Calculated properties

Within rev-vdW-DF2, the reaction SiH3CH3* → SiH2CH3* + H* on Si-terminated NiSi2(111) (remark: not checked against measurements) is found to have a reaction energy relative to isolated adsorbed species, without coadsorbate interactions of -0.75 eV. Within one-shot HSE06 on r2SCAN+rVV10 orbitals and geometries, a t-ZrO2 (101) slab in vacuum (P42/nmc, 3 cation layers) (Miller indices referred to a 3.6 × 3.6 × 5.2 Å cell, clean surface) (remark: this method missed its lab check; the k-mesh can miss a band edge) is found to have an ionisation potential from the bulk valence band maximum averaged over the two faces of 8.31 eV. An O atom (bonded to 4 In; 3.00 Å from the defect) at interstitial H (charge +1; as a hydroxyl; nearest metals In at 2.5 Å, In at 2.7 Å, In at 2.7 Å, Ga at 2.8 Å and Ga at 2.9 Å) in amorphous indium-gallium oxide (3:1 In:Ga) was studied in HSE06 on r2SCAN geometries (remark: such values missed their lab check; a learned potential made the glass; includes a lasting rearrangement of the glass; the sign means little, as η is near 1), where its electric quadrupole coupling constant C_Q of the O-17 nucleus equals 3.42 MHz. Within optB88-vdW//rev-vdW-DF2, the reaction NH3* → NH2* + H* on Ir(111) precovered with 3.1 acac per nm² (1.61 nm² cell, acac: acetylacetonate) (remark: the same calculation in rev-vdW-DF2 missed its lab check on clean surfaces' barriers; the layer rearranges into a higher form than its reference, and a lower one may exist; the layer has a lower arrangement that the search missed; the layer rearranges into a lower form than its reference; the search may have missed a lower arrangement of the layer) is found to have an activation energy from the adsorbed reactant of 1.21 eV. The reaction O-H* + HfI4 → O-HfI3* + HI on a-SiO2 with an OH site density of 4.1 sites/nm² (1.45 nm² surface unit cell, gas-phase pressure of 10 Pa) was studied in transition-state theory on r2SCAN+rVV10 (remark: this method missed its lab check on sticking probabilities; one patch of a glass that a learned potential made; the slab has a lower form), where its log10 of the reverse rate constant in s⁻¹ at 250 °C equals 11.7 and its log10 of the fraction of impinging molecules that react at 250 °C equals 0.0. Within a mean-field microkinetic model on RPBE//rev-vdW-DF2 (worse than guessing on published processes), thermal ALD of TiSi2 on Si-terminated C49-TiSi2(021) (axes a < c < b) from TiCl4, then SiH4, then H2 (doses: 10 Pa for 2 s then 100 Pa for 10 s then 100 Pa for 10 s, with 5 s purges) (remark: this model missed its lab check; some by-products' volatility is assumed; no growth of TiSi2; that may be false, as this functional puts deposition too far uphill) is found to have a net Si growth per cycle at 100 °C of 0.00 atoms/nm², a net Ti growth per cycle at 100 °C of 0.00 atoms/nm², a net Si growth per cycle at 200 °C of 0.00 atoms/nm² and a net Ti growth per cycle at 200 °C of 0.00 atoms/nm². Within harmonic transition-state theory on RPBE//rev-vdW-DF2, *CH2CC + *O → *CHCC + *OH on Mo(110) is found to have a log10 of the site-normalized forward rate constant in s⁻¹ at unit coverages, 200 °C of -2.8, a log10 of the site-normalized forward rate constant in s⁻¹ at unit coverages, 300 °C of -0.1, a log10 of the site-normalized forward rate constant in s⁻¹ at unit coverages, 400 °C of 1.8 and a log₁₀(k_−1/s⁻¹), reverse step, per site with θ = 1 for each reacting adsorbate, T = 300 °C of 7.6. C on N's site next to interstitial H in wurtzite AlN (space group P63mc) (charge +1, spin 1/2, about Cs symmetry, nucleus: Al with 3 N at 1.84 to 1.85 Å and 1 C at 2.22 Å, 2.22 Å from the atom with the most spin) was studied in HSE06 (remark: the isotropic part lacks core polarization), where its principal ²⁷Al hyperfine coupling of smallest magnitude equals -10.4 MHz, its intermediate-magnitude principal value of the ²⁷Al hyperfine tensor equals -42.9 MHz and its ²⁷Al principal hyperfine constant A_ii (largest in magnitude) equals -42.9 MHz. The (110) surface of Mo3Si (trimolybdenum silicide) (space group #223) (outer planes as cut: Mo2/Mo2/Mo2/Si2 at depths of 0.0/0.9/1.7/2.6 Å) was studied in r2SCAN+rVV10//rev-vdW-DF2 (remark: not checked against measurements), where its surface energy per unit area (at mid-range chemical potentials) equals 3.88 J/m^2. A Zn atom (bonded to 4 O; 3.81 Å from the defect) at interstitial H (charge -1; as H on metal; nearest metals Zn at 1.7 Å, In at 1.9 Å, Zn at 2.8 Å, Zn at 2.9 Å and Zn at 3.2 Å) in amorphous In-Ga-Zn-O (In:Ga:Zn = 1:3:6) was studied in r²SCAN (remark: such values missed their lab check; a learned potential made the glass; usually not the lowest form at this charge), where its ⁶⁷Zn NMR quadrupolar coupling parameter C_Q equals 19.5 MHz and its η (EFG) equals 0.36. the PtSi(011) slab with one Ga atom substituted at the Pt site 1.0 Å below its Si-terminated surface (lattice constants ordered b < a < c, gallium displaced from the site upon relaxation) was studied in BEEF-vdW on rescaled rev-vdW-DF2 geometries (remark: the same calculation in rev-vdW-DF2 missed its lab check on pure metals), where its E_form(Ga_Pt) with respect to GaH3(g) − 3/2 H2(g) and solid Pt equals 0.00 eV and its ΔE_seg (this site minus the equivalent site at 4.0 Å depth) equals -1.15 eV. gaseous CoCp(CO)(N2) was studied in PBE0-D3(BJ) (remark: a ground state's spin is unsure), where its shortest Co–C bond distance between the central atom and a ligand equals 1.730 Å, its longest Co–C coordination distance at the Co center equals 2.098 Å, its d(Co-N), centre to ligand equals 1.775 Å, its intrinsic atomic orbital partial charge on the central cobalt equals 0.66 e and its Q_Bader of the central Co equals 0.67 e. Within a collision-limit estimate on CCSD(T)//PBE0-D3(BJ), the gas-phase reaction WCl5(NHtBu) → WCl5 + NHtBu (remark: not checked against measurements; spin-orbit coupling is treated only roughly) is found to have a log10(k∞,max/s⁻¹) at 200 °C of -4.6, a log10(k∞,max/s⁻¹) at 300 °C of -0.4 and a log10(k∞,max/s⁻¹) at 400 °C of 2.6. the Ru/o-Hf0.5Zr0.5O2/Ru stack in short circuit ((111)-oriented Pca2_1 film, (0001)-oriented metal) (6 cation planes thick, ordered alloy, hcp Ru strained to fit the film, abrupt single-domain model, polarization counted from cubic fluorite, with Ta in place of all the outermost cations and 1/2 O added for each outermost cation at its top interface, polarized toward the top interface, at the interface that the polarization points away from) was studied in r2SCAN+rVV10 (remark: not checked against measurements; the film became distorted at an interface), where its areal density of contacts between oxygen in the film and ruthenium in the electrode equals 11.0 per nm², its length of the shortest contact between oxygen in the film and ruthenium in the electrode equals 1.99 Å, its interatomic distance averaged over O(film)···Ru(electrode) contacts equals 2.19 Å, its areal density of contacts between zirconium in the film and ruthenium in the electrode equals 17.7 per nm², its length of the shortest contact between zirconium in the film and ruthenium in the electrode equals 2.91 Å and its interatomic distance averaged over Zr(film)···Ru(electrode) contacts equals 3.41 Å. Within HSE06, an O vacancy in amorphous In-Zn oxide (In:Zn = 1:2) (mean over samples, Fermi level at the conduction band minimum, against ½O2) (remark: a learned potential made the glass; not checked against measurements) is found to have a min. E_f over sites (charge state +2) of 1.61 eV and a min. E_f over sites (charge state 0) of 2.41 eV. Within HSE06-D3(BJ)//r2SCAN+rVV10, the reaction O-H* + Zr(NEtMe)4 → O-Zr(NEtMe)3* + HNEtMe (first ligand exchange) on hydroxylated (0001) surface of α-Al2O3 with a bridging OH density of 15.3 nm⁻² (lateral cell area of 1.37 nm²) (remark: r2SCAN+rVV10 missed its lab check on barriers; includes a rearrangement after desorption) is found to have an E_a,overall incl. desorption (largest energy increase from any state to a later one) of 0.46 eV. LuI → Lu + I (gas phase) was studied in PBE0-D3(BJ)//ωB97X-D3(BJ) (remark: not checked against measurements; includes a large, rough spin-orbit shift; an atom's spin-orbit lowering may be too small), where its dissociation energy at 0 K equals 3.95 eV. Within r2SCAN molecular dynamics, a recoiling Ge atom in SiGe (space group F-43m) (bonded to 4 Si, 144-atom cell at 0 K, kicked along [1 0.08 0.09], 55° from pointing at a bonded neighbour, on a line that passes 1.4 Å from the Si atom 4.4 Å ahead, one trajectory after a recoil of 20.6 eV) is found to have a recoil atom kinetic energy after 59.36 fs of 5.26 eV, a recoil atom kinetic energy after 88.63 fs of 0.10 eV, a recoil atom kinetic energy after 132.4 fs of 0.09 eV, a recoil atom kinetic energy after 196.99 fs of 0.29 eV, a recoil atom kinetic energy after 297.48 fs of 0.22 eV and a recoil atom kinetic energy after 446.68 fs of 0.13 eV. wurtzite ZnO doped with Al (12.5% of cation sites), charge-compensated by cation vacancies (6.25% of cation sites) (0 GPa, Zn39Al6O48 quasirandom supercell, single configuration) was studied in r²SCAN (remark: not checked against measurements), where its ε_⊥(0) relative to c at fixed strain equals 8.35 and its clamped static relative permittivity along the c axis equals 9.83. [001](100) slip in NiGa (space group #221) was studied in RPBE on r2SCAN geometries (remark: not checked against measurements), where its unstable stacking energy, atoms relaxed only perpendicular to the fault plane equals 597 mJ/m². Within vdW-DF2, SiH2(NHtBu)2 adsorbed on TiN(111), with a full layer of O in the places of the next N, and H on one O in three (associative (non-dissociative) adsorption at 0.62 nm⁻²) (remark: not checked against measurements; an idealized termination) is found to have an adsorption energy (negative if bound) of -1.08 eV. Within r2SCAN+rVV10, H-terminated Si(110) (one H per top Si atom) with 4.8 HF per nm² adsorbed (A = 1.25 nm² per surface cell) (remark: a rebuilt layer, which a real surface needn't reach) is found to have a number of broken back bonds per cell of 6. a capacitor stack at 0 V (film: wurtzite Al0.67Sc0.33N (0001), both electrodes: B-terminated TiB2 (0001)) (8 cation layers, cation-ordered alloy with the minority species in zigzag chains, AlB2-structured TiB2 strained into lattice match with the film, sharp-interface monodomain model) was studied in PBEsol in Quantum ESPRESSO on r2SCAN+rVV10 geometries (remark: not checked against measurements; the electrode is strained by up to 6.8%; an electrode reconstructed), where its out-of-plane electric field E_film (negative if opposed to the polarization P) equals 7.4 MV/cm. Within RPBE//r2SCAN+rVV10, the reaction Hf(NEtMe)4 → C12H31HfN4* + H* (by C-H scission; Hf(NEtMe)4 = tetrakis(ethylmethylamido)hafnium) on bare Ru(0001) (1.01 nm² cell) (remark: r2SCAN+rVV10 missed its lab check on barriers; crowded by its periodic images) is found to have an activation energy from the adsorbed state of 0.55 eV and a transition-state energy referenced to the reactants at infinite separation of 1.43 eV.